Computed values

amorphous SiO2 surface bearing 4.1 OH groups per nm², reaction C2F3O2* + H2O → CF3COOH + OH* at a full inhibitor layer of CF3COOH (bound by CF3COOH + OH* → C2O2F3* + H2O; 3.4 per nm²), surface cell area 1.45 nm², p = 10 Pa
functional: transition-state theory on optB88-vdW//r2SCAN+rVV10
remark: r2SCAN+rVV10 missed its lab check on layers' densities and losses; an unconfirmed saddle; one patch of a glass that a learned potential made; the loss may only thin the layer; the slab has a lower form; with estimated vibrations
log₁₀ of the net reaction rate per surface site (s⁻¹) at 150 °C, side reactions ignored: -0.3
log₁₀ of the net reaction rate per surface site (s⁻¹) at 250 °C, side reactions ignored: 0.4
log₁₀ of the net reaction rate per surface site (s⁻¹) at 350 °C, side reactions ignored: 0.9
log₁₀ of the net reaction rate per surface site (s⁻¹) at 450 °C, side reactions ignored: 1.3

Ru (0001), bare, reaction Hf(NMe2)4 → C8H23HfN4* + H* (by C-H scission; Hf(NMe2)4 = tetrakis(dimethylamido)hafnium) at a full inhibitor layer of CF3C2H4SH (bound by CF3C2H4SH → C3H4SF3* + ½ H2; 5.7 per nm²), less one molecule per cell,, surface cell area 1.57 nm², p = 10 Pa
functional: transition-state theory on optB88-vdW//r2SCAN+rVV10
remark: not checked against measurements; a product has no bond to the surface, and might desorb; an unconfirmed saddle; assumes that the H is carried off; the reference layer relaxed to a lower form; with estimated vibrations
log₁₀ of the net reaction rate per surface site (s⁻¹) at 150 °C, side reactions ignored: -16.8
log₁₀ of the net reaction rate per surface site (s⁻¹) at 250 °C, side reactions ignored: -14.8
log₁₀ of the net reaction rate per surface site (s⁻¹) at 350 °C, side reactions ignored: -13.5

Ir (111), bare, reaction Ru(EtCp)2 → Ru(EtCp)* + EtCp* (Ru(EtCp)2 = bis(ethylcyclopentadienyl)ruthenium) at a full inhibitor layer of aniline (bound by aniline → aniline*; 1.3 per nm²), surface cell area 1.59 nm², p = 10 Pa
functional: transition-state theory on rev-vdW-DF2//r2SCAN+rVV10
remark: not checked against measurements; from a constrained structure, not a true saddle; the product can fall back, so it assumes a further step that takes 1 s; the top may be a constrained point on the way into the layer; with estimated vibrations
log₁₀ of the net reaction rate per surface site (s⁻¹) at 150 °C, side reactions ignored: 2.3
log₁₀ of the net reaction rate per surface site (s⁻¹) at 250 °C, side reactions ignored: 1.1
log₁₀ of the net reaction rate per surface site (s⁻¹) at 350 °C, side reactions ignored: -1.2

Ru(cymene)(chd)-dosed a-HfO2, 6.7 OH/nm², i.e. O-H* + Ru(cymene)(chd) → O-Ru(cymene)(chd·H)*, reaction Ru(cymene)(chd·H)* + H2 → RuH(cymene)(chd·H)* + H* (with that H on an atom that held the fragment), surface cell area 1.19 nm², p = 10 Pa
functional: transition-state theory on HSE06-D3(BJ)//r2SCAN+rVV10
remark: not checked against measurements; a by-product's leaving isn't counted; a lower path may exist; a product has no bond to the surface, and might desorb; one patch of a glass that a learned potential made; other bonds change too; with estimated vibrations
log₁₀ of the net reaction rate per surface site (s⁻¹) at 150 °C, side reactions ignored: -13.6
log₁₀ of the net reaction rate per surface site (s⁻¹) at 250 °C, side reactions ignored: -10.2
log₁₀ of the net reaction rate per surface site (s⁻¹) at 350 °C, side reactions ignored: -7.9
log₁₀ of the net reaction rate per surface site (s⁻¹) at 450 °C, side reactions ignored: -6.3

hydroxylated monoclinic ZrO2 (-111) surface, 4.5 bridging OH/nm², with the reaction product of O-H* + MoOCl4 → O-MoOCl3* + HCl, reaction MoOCl3* + H2 → MoHCl3(OH)*, surface cell area 1.33 nm², p = 10 Pa
functional: transition-state theory on rev-vdW-DF2//r2SCAN+rVV10
remark: not checked against measurements; the product can fall back, so it assumes a further step that takes 1 s; with estimated vibrations
log₁₀ of the net reaction rate per surface site (s⁻¹) at 150 °C, side reactions ignored: -21.4
log₁₀ of the net reaction rate per surface site (s⁻¹) at 250 °C, side reactions ignored: -19.5
log₁₀ of the net reaction rate per surface site (s⁻¹) at 350 °C, side reactions ignored: -18.2
log₁₀ of the net reaction rate per surface site (s⁻¹) at 450 °C, side reactions ignored: -17.3

bare TiN(100), reaction Ru(tmm)(CO)3 → Ru(tmm)(CO)2* + CO* (Ru(tmm)(CO)3 = tricarbonyl(trimethylenemethane)ruthenium) at a full inhibitor layer of p-toluidine (bound by toluidine → C7H8N* + ½ H2; 5.6 per nm²), less one molecule per cell,, 1.78 nm² cell, gas at 10 Pa
functional: transition-state theory on optB88-vdW//r2SCAN+rVV10
remark: not checked against measurements; from a constrained structure, not a true saddle; its electronic state is in doubt; the final products' energy is unknown; with estimated vibrations
log₁₀ of the net reaction rate per surface site (s⁻¹) at 150 °C, side reactions ignored: -54.8
log₁₀ of the net reaction rate per surface site (s⁻¹) at 250 °C, side reactions ignored: -44.8
log₁₀ of the net reaction rate per surface site (s⁻¹) at 350 °C, side reactions ignored: -38.0

Co (0001), bare, reaction [C2H3O2]* + CoCp2 → C5H5* + [C2H3O2]Co(C5H5)* (CoCp2 = bis(cyclopentadienyl)cobalt) at a full inhibitor layer of acetic acid (bound by AcOH → C2H3O2* + ½ H2; 6.8 per nm²), less one molecule per cell,, surface cell area 1.47 nm², p = 10 Pa
functional: transition-state theory on r2SCAN+rVV10
remark: not checked against measurements; an unconfirmed saddle; its electronic state is in doubt; the product can fall back, so it assumes a further step that takes 1 s; with estimated vibrations
log₁₀ of the net reaction rate per surface site (s⁻¹) at 150 °C, side reactions ignored: -16.0
log₁₀ of the net reaction rate per surface site (s⁻¹) at 250 °C, side reactions ignored: -15.5
log₁₀ of the net reaction rate per surface site (s⁻¹) at 350 °C, side reactions ignored: -15.1

amorphous WO3 with 4.1 OH per nm² (a model of tungsten's native oxide), reaction [C4H9O3P]H* + HfCl4 → [C4H9O3P]HfCl3* + HCl at a full inhibitor layer of butylphosphonic acid (bound by BuPO3H2 + OH* → PC4H10O3* + H2O; 1.4 per nm²), less one molecule per cell,, 1.46 nm² cell, gas at 10 Pa
functional: transition-state theory on optB88-vdW//r2SCAN+rVV10
remark: not checked against measurements; one patch of a glass that a learned potential made; with estimated vibrations
log₁₀ of the net reaction rate per surface site (s⁻¹) at 150 °C, side reactions ignored: 4.2
log₁₀ of the net reaction rate per surface site (s⁻¹) at 250 °C, side reactions ignored: 4.1
log₁₀ of the net reaction rate per surface site (s⁻¹) at 350 °C, side reactions ignored: 4.1